Calculated properties

With RPBE, we obtain for diffusion of the pair of substitutional Nb and a vacancy on Al sites along the Σ5 (210)[001] symmetric tilt grain boundary in L12 Al3Sc (remark: not checked against measurements) a segregation energy from the same defect in bulk Al3Sc (negative if bound) of -1.11 eV. With DFT (r2SCAN), we obtain for vacancy-mediated migration of Rh in Hf (P6_3/mmc, hexagonal) (occupying the Hf lattice site, associated with a missing Hf atom) a magnetic moment of Rh (in the lowest state) of 0 μB, a relaxation volume (in the lowest state) of -15.4 Å³ and a shortest Rh-Hf distance (in the lowest state) of 2.62 Å. With r²SCAN+rVV10, we obtain for the etch step (*O)2SiF2 + HF(g) → (*O)SiF3 + *OH (HF breaking the Si-O back bond; once the site has reacted with 1 HF) on a-SiO2 with a surface fluorine concentration of 4.1 at./nm² (reacting Si: initial d(Si-F) = 1.56, 1.57 Å, d(Si-O) = 1.60, 1.60 Å, 1.60 Å bond broken, 1.45 nm² supercell) (remark: one edge is a state of the slab's back; one patch of a glass that a learned potential made; one site of one small amorphous model; the surface is metastable, as it has a lower form) a highest occupied level of the slab (before the step, relative to vacuum) of -8.84 eV and a lowest unoccupied level of the slab (before the step, relative to vacuum) of -2.33 eV. Calculations on the reaction AlCl3 → AlCl2* + Cl* (dissociative adsorption) on bare monoclinic HfO2(-111) (slab area 1.31 nm² per cell) with r²SCAN+rVV10 (remark: not checked against measurements) yield an adsorption energy before reaction (negative if bound) of -3.64 eV and a reaction energy (from the separated reactants to the product) of -3.65 eV.